With r²SCAN+rVV10 shifted to the HSE06 gap, we obtain for Cl$_4$FSb (#82) a RI at 589 nm (polarization ⊥ c) of 1.78 and a real part of the refractive index for E ∥ c at 589 nm of 1.91.
With r²SCAN, we obtain for BS$_2$Zr$_3$ (#12) an average atomic basin volume of zirconium from Bader analysis of 13.8 Å3, an average atomic basin volume of boron from Bader analysis of 17.0 Å3 and an average atomic basin volume of sulfur from Bader analysis of 22.3 Å3.
With r²SCAN, we obtain for CuMnS$_4$Sn (#74) a magnetic moment of 0.57 μB per atom.
With r²SCAN shifted to the HSE06 gap, we obtain for GeLi$_2$Se$_4$Th (#10) a calculated absorption edge offset above E$_g$ of 0.90 eV, an absorption threshold for vertical transitions at α = 10 μm⁻¹ of 2.84 eV, a direct absorption coefficient at 589 nm of 0.012 per μm and a maximum theoretical PV efficiency for a 0.5-micrometer-thick absorber (direct absorption only) of 7.6 %.
With r²SCAN, we obtain for CaN (#12) an elastic stiffness C44 of 42.4 GPa, an elastic stiffness C55 of 38.2 GPa, an elastic stiffness C66 of 24.9 GPa, an elastic stiffness C15 of 14.0 GPa, an elastic stiffness C25 of -1.1 GPa and an elastic stiffness C35 of 27.8 GPa.
With r²SCAN+rVV10, we obtain for C4H18CaCl2O8 (C2/c) a mean Bader charge on calcium atoms of 1.68 e, a mean Bader charge on hydrogen atoms of 0.42 e, a mean Bader charge on carbon atoms of 0.50 e, a mean Bader charge on oxygen atoms of -1.21 e and a mean Bader charge on chlorine atoms of -0.75 e.
Calculations on BeFe$_2$O$_6$Pa (#1) with r²SCAN+U yield a m*$_{DOS}$ (electrons) of 19 mₑ, a 300 K effective density of conduction-band states N$_C$ of 2e+21 cm^-3, an energy separation to the next conduction band of the same spin of 0.11 eV, an effective hole mass of 21 mₑ, a DOS effective mass m*$_{DOS}$ (holes) of 15 mₑ and an effective density of states in the valence band at room temperature of 1.4e+21 cm^-3.
Calculations on CsAg2Br2F (P21/m) with r²SCAN+rVV10 yield a ΔE$_f$ of -1.23 eV atom⁻¹.
With r²SCAN, we obtain for Mg$_{15}$Sr$_2$Zn$_2$ (#166) an average atomic basin volume of strontium from Bader analysis of 23.4 Å3, an average atomic basin volume of magnesium from Bader analysis of 15.5 Å3 and an average atomic basin volume of zinc from Bader analysis of 33.1 Å3.
With r²SCAN+rVV10 shifted to the HSE06 gap, we obtain for AgCsKSb (#11) a calculated absorption edge offset above E$_g$ of 0.53 eV, an absorption threshold for vertical transitions at α = 10 μm⁻¹ of 2.43 eV and a maximum theoretical PV efficiency for a 0.5-micrometer-thick absorber (direct absorption only) of 19.1 %.
With r²SCAN, we obtain for Ga$_2$HfPt$_4$Y (#187) a ΔE$_f$ of -1.10 eV atom⁻¹.
With r²SCAN+rVV10, we obtain for PaRb$_3$S$_8$Sc$_3$ (#166) a magnetic moment of 0.07 μB per atom.
Calculations on ordered K$_{0.5}$Li$_{0.5}$YCl$_4$ (#10) with r²SCAN+rVV10 yield an E_above_hull of 66 meV per atom, an E$_{coh}$ of 4.31 eV atom⁻¹ and a ρ of 2.56 g/cm³.
Calculations on CoIr$_2$ (#12) with r²SCAN yield an elastic stiffness C44 of 157 GPa, an elastic stiffness C55 of 145 GPa, an elastic stiffness C66 of 126 GPa, an elastic stiffness C15 of -24.1 GPa, an elastic stiffness C25 of -2.6 GPa and an elastic stiffness C35 of 5.6 GPa.
Calculations on Ge$_6$Ta$_2$W (#21) with r²SCAN yield an elastic stiffness C44 of 119 GPa, an elastic stiffness C55 of 119 GPa and an elastic stiffness C66 of 115 GPa.
Calculations on C$_2$NaO$_6$Y (#15) with HSE yield a calculated smallest direct band-gap energy E$_g$,dir of 6.07 eV and a bandgap calculated with spin–orbit coupling (SOC) of 6.07 eV.